DFT results

| formula | theory | remark | result |
|---|---|---|---|
| nickel monoaluminide (110) (Pm-3m) on top of thorium oxytelluride (001) (P4/nmm) | r2SCAN+rVV10 | this method failed a lab check: work of separation | work of separation 0.569 J/m^2 |
| CuAl(001) (C2/m) on top of strontium zirconate (110) (Pm-3m) | r2SCAN+rVV10 | this method failed a lab check: work of separation | work of separation 1.46 J/m^2 |
| lithium(100) (Im-3m) on top of zirconium dodecaboride (100) (Fm-3m) | r2SCAN+rVV10 | - | work of separation 3.16 J/m^2; smallest cross-interface atomic separation 1.96 angstrom; contact potential Vc -1.81 eV |
| PaAs2(001) (P4/nmm) on top of molybdenum(110) (Im-3m) | r2SCAN+rVV10 | - | work of separation 3.11 J/m^2; smallest cross-interface atomic separation 2.50 angstrom; contact potential Vc -0.109 eV |
| V3B2(100) (P4/mbm) on top of TiIr3(111) (Pm-3m) | r2SCAN+rVV10 | - | work of separation 5.35 J/m^2; smallest cross-interface atomic separation 2.00 angstrom; contact potential Vc -0.500 eV |
| sodium(111) (Im-3m) on top of LaPd3(111) (Pm-3m) | r2SCAN+rVV10 | - | work of separation 1.42 J/m^2; smallest cross-interface atomic separation 2.90 angstrom; contact potential Vc -1.00 eV |
| tantalum disilicide (0001) (P6_422) on top of copper dialuminide (110) (I4/mcm) | r2SCAN+rVV10 | - | work of separation 3.50 J/m^2; smallest cross-interface atomic separation 2.46 angstrom; contact potential Vc -0.124 eV |
| V3B4(001) (Immm) on top of RbLuS2(10-14) (R-3m) | r2SCAN+rVV10 | this method failed a lab check: work of separation | work of separation 1.34 J/m^2 |